First-principles data

| Crystal | Symmetry | Functional | Result | experimental value |
|---|---|---|---|---|
| GaCu6Ge | P-6m2 | RPBE | DFT (RPBE) adsorption energy for H* -0.10 eV; DFT (RPBE) adsorption energy for S* -0.79 eV; ΔE_H* − ΔE_S* (RPBE) 0.69 eV | - |
| tin monosulfide | Ama2 | r2SCAN+rVV10 | density 5.13 g/cm^3; formation energy with respect to competing phases 20 meV atom⁻¹; cohesive energy of the solid 3.77 eV per atom | SnS (Pnma): cohesive energy 682 kJ/mol, or 3.53 eV per atom (heats of formation); SnS (orthorhombic, Pnma): density 5.08 g/cm³ |